r²SCAN run on monoclinic Ga2O3, diffusion of interstitial N, path: the lowest for long-range travel along one line, charge +3 (remark: not checked against measurements) finished: migration barrier = 0.62 eV
PBEsol on r2SCAN geometries run on V2AlC (P6_3/mmc), vacancy-mediated Co diffusion, occupying the Al lattice site, associated with a missing Al atom (remark: not checked against measurements; activation energies built on it missed their lab check) finished: migration barrier within the (001) plane = 0.88 eV, highest transition-state energy among the impurity hops, referenced to the ground-state impurity–vacancy complex = 0.88 eV